BiLa4Pt2 [I-42d]
functional: r2SCAN+rVV10
volumetric mass density: 9.16 g/cm^3
formation energy with respect to competing phases: 92 meV per atom
cohesion energy: 5.55 eV per atom
density of states at the Fermi energy: 1.03 per eV per atom

Fe4Ni [R-3m]
functional: r²SCAN
volumetric mass density: 8.06 g/cm^3
formation energy with respect to competing phases: 21 meV per atom
cohesion energy: 4.69 eV per atom
density of states at the Fermi energy: 0.59 per eV per atom

Se2Ta5 [I4/mmm]
functional: vdW-DF-cx
volumetric mass density: 13.70 g/cm^3
formation energy with respect to competing phases: 3 meV per atom
density of states at the Fermi energy: 0.61 per eV per atom

Ge5Te6 [R-3m]
functional: r2SCAN+D4
volumetric mass density: 6.17 g/cm^3
formation energy with respect to competing phases: 29 meV per atom
density of states at the Fermi energy: 0.53 per eV per atom

D022 Al3Nb
functional: r²SCAN
volumetric mass density: 4.58 g/cm^3
formation energy with respect to competing phases: -79 meV per atom
cohesion energy: 4.78 eV per atom
density of states at the Fermi energy: 0.13 per eV per atom
expt.: Al3Nb (DO22, I4/mmm): density = 4.5 g/cm³ (approximate)

HgMg2Se5Zn2 [C2]
functional: r2SCAN+rVV10
volumetric mass density: 5.14 g/cm^3
formation energy with respect to competing phases: 26 meV per atom
cohesion energy: 3.07 eV per atom

La7Rh5 [Cm]
functional: r²SCAN
volumetric mass density: 7.47 g/cm^3
formation energy with respect to competing phases: 58 meV per atom
cohesion energy: 5.22 eV per atom
density of states at the Fermi energy: 0.65 per eV per atom

Mg3Sb2 [P-3m1]
functional: r2SCAN+rVV10
volumetric mass density: 4.05 g/cm^3
formation energy with respect to competing phases: 7 meV per atom
cohesion energy: 2.69 eV per atom
expt.: density = 4.088 g/cm³ (α)

Mg2VBr6 [C2/m]
functional: r2SCAN+U+rVV10
volumetric mass density: 4.07 g/cm^3
formation energy with respect to competing phases: 0 meV per atom

CuMnO6Sr3 [C2/c]
functional: r2SCAN+U
volumetric mass density: 5.46 g/cm^3
formation energy with respect to competing phases: 12 meV per atom

Zr3As [P42/n]
functional: r²SCAN
volumetric mass density: 6.97 g/cm^3
formation energy with respect to competing phases: -48 meV per atom
cohesion energy: 5.82 eV per atom
density of states at the Fermi energy: 0.68 per eV per atom

CsDyS2 [P6_3/mmc]
functional: r2SCAN+rVV10
volumetric mass density: 5.24 g/cm^3
formation energy with respect to competing phases: -153 meV per atom